Simulation summary

* tetragonal zirconium oxide sulfide: r²SCAN distance between the nearest zirconium and oxygen atoms 2.19 Å, distance between the nearest zirconium and sulfur atoms 2.76 Å
* SnBi4S7 (P-3m1): r²SCAN+rVV10 distance between the nearest bismuth and sulfur atoms 2.72 Å, distance between the nearest tin and sulfur atoms 2.88 Å
* Mo2FeKO8 (P-3m1): r²SCAN+U distance between the nearest molybdenum and oxygen atoms 1.72 Å, distance between the nearest iron and oxygen atoms 1.99 Å, distance between the nearest potassium and oxygen atoms 2.83 Å
* FePO4·H2O (C2/c): r²SCAN+U distance between the nearest hydrogen and oxygen atoms 1.01 Å, distance between the nearest phosphorus and oxygen atoms 1.53 Å, distance between the nearest iron and oxygen atoms 1.93 Å
* FeSr2O3Cl (P4/nmm): r²SCAN+U distance between the nearest iron and oxygen atoms 1.90 Å, distance between the nearest strontium and oxygen atoms 2.45 Å, distance between the nearest strontium and chlorine atoms 3.01 Å
* Mg2Cd2Te3Se (C2): r²SCAN+rVV10 distance between the nearest magnesium and selenium atoms 2.57 Å, distance between the nearest cadmium and selenium atoms 2.68 Å, distance between the nearest magnesium and tellurium atoms 2.77 Å
* FeZnF4 (Cmmm): r²SCAN+U distance between the nearest zinc and fluorine atoms 1.98 Å, distance between the nearest iron and fluorine atoms 2.02 Å
* LiLa2NbO6 (P21/c): r²SCAN distance between the nearest niobium and oxygen atoms 1.98 Å, distance between the nearest lithium and oxygen atoms 2.14 Å, distance between the nearest lanthanum and oxygen atoms 2.39 Å
* Ca3Si2P4 (P21/c): r²SCAN distance between the nearest silicon and phosphorus atoms 2.22 Å, distance between the nearest calcium and phosphorus atoms 2.88 Å
* NiSrTeO6 (P312): r²SCAN+U distance between the nearest nickel and oxygen atoms 1.87 Å, distance between the nearest tellurium and oxygen atoms 1.93 Å, distance between the nearest strontium and oxygen atoms 2.52 Å
* Hf2Sr2BaO7 (I4/mmm): r²SCAN distance between the nearest hafnium and oxygen atoms 2.05 Å, distance between the nearest strontium and oxygen atoms 2.40 Å, distance between the nearest barium and oxygen atoms 2.93 Å
* Fe4CaRbAs4 (P4/mmm): r²SCAN distance between the nearest iron and arsenic atoms 2.41 Å, distance between the nearest calcium and arsenic atoms 3.20 Å, distance between the nearest rubidium and arsenic atoms 3.56 Å